formula; symmetry; functional; bulk modulus [GPa]; expt.
gallium phosphide; -; PBE+D3(BJ); 86; bulk modulus 91.43 GPa
palladium nickel silicide (PdNi3Si4); Pm, monoclinic; SevenNet-l3i5 (machine-learned potential); 163; -